Simulation summary

Within WC, RuNi$_2$Pt$_2$Pd [P4/mmm, #123] (+2% biaxial strain parallel to (001)) is found to have a density of states within about 0.2 eV of the Fermi level of 1.550 states/eV per atom, a spin polarisation near the Fermi level of -39.17 % and a largest spin moment on one atom of 0.550 μB.
Within r2SCAN-L, SbBPAs [R3m, #160] is found to have a density of states within about 0.2 eV of the Fermi level of 0.233 states/eV per atom and a mean Fermi velocity of 12.53 10⁵ m/s.
Within r2SCAN, ZrTaN$_2$ [Pmma, #51] (using the TaNbN$_2$ cell parameters) is found to have a density of states within about 0.2 eV of the Fermi level of 0.335 states/eV per atom.
Within PBEsol, CaSc$_2$Zn$_6$ [P6/mmm, #191] is found to have a density of states within about 0.2 eV of the Fermi level of 0.615 states/eV per atom.
Within r2SCAN, Hf$_4$FeCu$_3$ [Pmmm, #47] (+2.4% biaxial strain parallel to (001)) is found to have a density of states within about 0.2 eV of the Fermi level of 0.782 states/eV per atom, a spin polarisation near the Fermi level of 21.28 % and a largest spin moment on one atom of 1.517 μB.
Hf$_4$Si$_2$CO [P$\bar{3}$m1, #164] was studied in SOGGA, where its density of states within about 0.2 eV of the Fermi level equals 0.337 states/eV per atom.
Within r2SCAN, Nb$_3$Au$_2$ [I4/mmm, #139] (uniaxial strain ∥ [001]: +3%, transverse dimensions constant) is found to have a density of states within about 0.2 eV of the Fermi level of 0.690 states/eV per atom, an energy relative to the unstrained cell of 12.33 meV/atom and a uniaxial stress, positive in tension of 7.377 GPa.
Within PBEsol, AgCu$_2$Br$_4$ [P$\bar{4}$2m, #111] (pressure: 1 GPa) is found to have a density of states within about 0.2 eV of the Fermi level of 0.880 states/eV per atom.
MgZr$_4$N$_5$ [Immm, #71] (+1.5% biaxial strain parallel to (001)) was studied in BEEF-vdW, where its density of states within about 0.2 eV of the Fermi level equals 0.264 states/eV per atom, its energy relative to the unstrained cell equals 7.557 meV/atom and its mean in-plane stress, positive in tension equals 6.848 GPa.
Within PBEsol, Os4FeGa5 [P4/mmm] (-1.6% biaxial strain in the (110) plane) is found to have a density of states within about 0.2 eV of the Fermi level of 0.814 states/eV per atom, a spin polarisation near the Fermi level of -14.77 %, a largest spin moment on one atom of 0.925 μB and a mean in-plane stress, positive in tension of -7.718 GPa.
Within BEEF-vdW, CrMo2SiN2 [P4mm] is found to have a density of states within about 0.2 eV of the Fermi level of 0.518 states/eV per atom.
Within LDA (VWN), Co2NiAl [Fm-3m] is found to have a density of states within about 0.2 eV of the Fermi level of 1.082 states/eV per atom, a mean Fermi velocity of 1.901 10⁵ m/s, a spin polarisation near the Fermi level of -60.46 % and a largest spin moment on one atom of 0.908 μB.
Within r2SCAN, Pt3AuCd4 [P4/mmm] (on the lattice of Pt3AuZn4) is found to have a density of states within about 0.2 eV of the Fermi level of 0.211 states/eV per atom.
Within LDA, Ir$_2$PtAl$_3$ [Cmmm, #65] (remark: doubtful: the average over energy may be far from the value at the Fermi level itself, and can even change the other way) is found to have a density of states within about 0.2 eV of the Fermi level of 0.194 states/eV per atom.
Within LAK, RuPd$_3$ [Pm$\bar{3}$m, #221] (using the FePd$_3$ cell parameters) is found to have a density of states within about 0.2 eV of the Fermi level of 1.531 states/eV per atom.
PrRhNiPbSb [P4/nmm, #129] was studied in PBEsol, where its density of states within about 0.2 eV of the Fermi level equals 2.206 states/eV per atom, its spin polarisation near the Fermi level equals 70.99 % and its largest spin moment on one atom equals 2.019 μB.